Computed values

Formula & Symmetry & System & Functional & Remark & Result & experiment \\
\hline
Y$_{2}$Sc$_{3}$AlN$_{6}$ & No. 5 & Sc-site Ga (GaSc) (site 2 of 3), 1 out of 9 & r2SCAN+SOC & - & calculated widest gap near the Fermi level 1.005 eV; calculated gap between filled and empty levels 1.005 eV & - \\
ordered PbSe$_{0.375}$Te$_{0.625}$ & No. 10 & neutral native Se interstitial (Se$_\text{i}$), 32-atom simulation cell & HSE06 & - & calculated widest gap near the Fermi level 0.827 eV; calculated gap between filled and empty levels 0.827 eV & - \\
tetragonal strontium hafnate & - & Hf-site Cu (CuHf), 1 out of 6 & PBEsol & - & calculated widest gap near the Fermi level 3.355 eV; calculated gap between filled and empty levels 0.000 eV & undoped SrHfO3 (cubic perovskite, Pm-3m): band gap = 6.1 eV \\
6H-barium titanate & - & O-site Br (BrO) (site 1 of 2), 1 out of 18 & HSE06 & doubtful: a missing or small moment may come from starting with too little spin, or none & calculated widest gap near the Fermi level 2.983 eV & undoped BaTiO3 (P4mm): band gap = 3.3 eV \\
NbVO5 & C2 & neutral O vacancy (site 1 of 6), 28-atom cell & DD-r2SCANH & doubtful & calculated widest gap near the Fermi level 2.475 eV & - \\
orthorhombic beryllium silicon nitride & - & Be-site In (InBe), 1 out of 8 & HSE06 & - & calculated widest gap near the Fermi level 4.109 eV; calculated gap between filled and empty levels 1.256 eV; net spin moment of the cell 1 μB; largest spin moment on one atom 0.096 μB & - \\
WN$_{2}$ (tungsten dinitride) & No. 227 & - & PBEsol & - & calculated widest gap near the Fermi level 0.705 eV; calculated gap between filled and empty levels 0.705 eV & - \\
K$_{3}$AlO$_{3}$ & No. 12 & - & r²SCAN & - & calculated widest gap near the Fermi level 3.650 eV; calculated gap between filled and empty levels 3.650 eV & - \\
ScBi$_{2}$SbSe$_{6}$ & - & Se-site P (PSe) (site 2 of 6) in a sheet, 1 out of 24 & HSE06 & - & calculated widest gap near the Fermi level 1.210 eV; calculated gap between filled and empty levels 0.000 eV & - \\
InGa$_{2}$P$_{2}$Sb & No. 8 & - & HSE06 & - & calculated widest gap near the Fermi level 1.164 eV; calculated gap between filled and empty levels 1.164 eV & - \\
TeOSe & P21/m & - & LDA & - & calculated widest gap near the Fermi level 1.123 eV; calculated gap between filled and empty levels 1.123 eV & - \\
In$_{3}$Ga$_{5}$TeSe$_{7}$ & No. 156 & - & r2SCANh & doubtful & calculated widest gap near the Fermi level 0.610 eV & - \\
ordered Rb0.5K0.5CdAs & P4mm & neutral Rb on the K site, 24-site supercell & HSE06 & - & calculated widest gap near the Fermi level 0.811 eV; calculated gap between filled and empty levels 0.811 eV & - \\
AlVO$_{4}$ (aluminum vanadate) & No. 13 & neutral O monovacancy (v$_\text{O}$) (next to 2 Al and 1 V), 24-atom simulation cell & HSE06 & - & calculated widest gap near the Fermi level 2.273 eV; calculated gap between filled and empty levels 2.273 eV; net spin moment of the cell 2 μB; largest spin moment on one atom 0.815 μB & - \\
In3Al3As2Sb4 & Cm & Te substituting for Sb (site 4 of 4), 25% Te & HSE06 & - & calculated widest gap near the Fermi level 0.323 eV; calculated gap between filled and empty levels 0.000 eV & - \\
Ge$_{2}$BiSbSe$_{5}$ & No. 8 & neutral Sb monovacancy (VSb), 36-atom simulation cell & HSE06 & - & calculated widest gap near the Fermi level 0.433 eV; calculated gap between filled and empty levels 0.000 eV & - \\